First-principles data

Compound & Space group & System & Functional & Remark & Result \\
\hline
Fe3As & P63/mmc & (0001) surface, 4.2 Å film & HSE03 & - & density of electronic states g(E) within roughly 0.2 eV on either side of the Fermi level 0.478 states/eV per atom; DOS spin polarization near E_F -24.42 %; maximum local spin moment 3.258 Bohr magnetons \\
B4Mn3(100) & Immm & 4.4 Å film & GGA-PBEsol & doubtful & density of electronic states g(E) within roughly 0.2 eV on either side of the Fermi level 0.739 states/eV per atom; DOS spin polarization near E_F -30.08 %; maximum local spin moment 2.650 Bohr magnetons \\
CNbTi(11-20) & R3m & 6.2 Å film & HSE & - & density of electronic states g(E) within roughly 0.2 eV on either side of the Fermi level 0.427 states/eV per atom \\
Mg2Sc2Co & I4/mmm & (101) surface, 12.3 Å film & PBEsol+SOC & - & density of electronic states g(E) within roughly 0.2 eV on either side of the Fermi level 0.779 states/eV per atom; maximum local spin moment 0.518 Bohr magnetons; maximum magnitude of the site-projected orbital moment 0.022 Bohr magnetons \\
Ti2V2Mn & I4/mmm & (101) surface, 11.8 Å film & optPBE-vdW & - & density of electronic states g(E) within roughly 0.2 eV on either side of the Fermi level 1.259 states/eV per atom \\
TaMo & I4/mmm & (110) surface, 8.0 Å film & HSE & - & density of electronic states g(E) within roughly 0.2 eV on either side of the Fermi level 0.765 states/eV per atom \\
Ag2BaGe2 & I4/mmm & - & HSE & - & density of electronic states g(E) within roughly 0.2 eV on either side of the Fermi level 0.317 states/eV per atom \\
Si4W3(100) & I4/mmm & 6.3 Å film & r²SCAN & - & density of electronic states g(E) within roughly 0.2 eV on either side of the Fermi level 0.611 states/eV per atom \\
Sc5ZrIn4 & P4/mmm & (110) surface, 7.0 Å film & GGA-PBEsol & - & density of electronic states g(E) within roughly 0.2 eV on either side of the Fermi level 1.121 states/eV per atom \\
Au2GeSb & Pmmn & - & HSE & - & density of electronic states g(E) within roughly 0.2 eV on either side of the Fermi level 0.346 states/eV per atom \\
Ga3Ge2Y3Zn(10-10) & P-62m & 12.2 Å film & GGA-PBEsol & - & density of electronic states g(E) within roughly 0.2 eV on either side of the Fermi level 0.368 states/eV per atom \\
Ga2MnS4 & R3m & - & r²SCAN & - & density of electronic states g(E) within roughly 0.2 eV on either side of the Fermi level 0.187 states/eV per atom; DOS spin polarization near E_F 21.58 %; maximum local spin moment 4.176 Bohr magnetons \\
GePd5(110) & C2/m & 8.9 Å film & SOGGA & - & density of electronic states g(E) within roughly 0.2 eV on either side of the Fermi level 0.729 states/eV per atom \\
NTa2Zr(100) & P4/nmm & 8.2 Å film & HSE & - & density of electronic states g(E) within roughly 0.2 eV on either side of the Fermi level 0.595 states/eV per atom \\
Al4Cr & - & (101) film, about 12 Å thick ({215} on the underlying tetragonal axes), with Au for the outermost Al & HSEsol & - & density of electronic states g(E) within roughly 0.2 eV on either side of the Fermi level 0.321 states/eV per atom; DOS spin polarization near E_F -18.77 %; maximum local spin moment 3.686 Bohr magnetons \\
ZrSnS2Te2 & Pm & - & r2SCAN+D3(BJ) & - & density of electronic states g(E) within roughly 0.2 eV on either side of the Fermi level 0.256 states/eV per atom \\
GaNi2V(100) & I4/mmm & 3.9 Å film & HSEsol & - & density of electronic states g(E) within roughly 0.2 eV on either side of the Fermi level 0.303 states/eV per atom \\
AsBi2S(11-20) & R-3m & 4.0 Å film & GGA-PBEsol & - & density of electronic states g(E) within roughly 0.2 eV on either side of the Fermi level 0.357 states/eV per atom \\
Cl4Cs2I2Nb(100) & I4/mmm & 3.9 Å film & HSE & - & density of electronic states g(E) within roughly 0.2 eV on either side of the Fermi level 0.617 states/eV per atom \\
Ag5Au6Sn(010) & C2/m & 13.1 Å film & EV93 & - & density of electronic states g(E) within roughly 0.2 eV on either side of the Fermi level 0.280 states/eV per atom \\
CoGaMnPt(110) & F-43m & 6.3 Å film & r²SCAN & - & density of electronic states g(E) within roughly 0.2 eV on either side of the Fermi level 0.449 states/eV per atom; DOS spin polarization near E_F -16.82 %; maximum local spin moment 3.981 Bohr magnetons \\
LaPt2ScZn(100) & I-4m2 & 8.1 Å film & rev-vdW-DF2 & - & density of electronic states g(E) within roughly 0.2 eV on either side of the Fermi level 0.790 states/eV per atom \\
ScPdIn2 & C2/m & (110) surface, 4.5 Å film & HSE & doubtful & density of electronic states g(E) within roughly 0.2 eV on either side of the Fermi level 0.575 states/eV per atom \\
UPtSn & P-62m & - & mBEEF & - & density of electronic states g(E) within roughly 0.2 eV on either side of the Fermi level 0.834 states/eV per atom; DOS spin polarization near E_F 54.29 %; maximum local spin moment 2.616 Bohr magnetons \\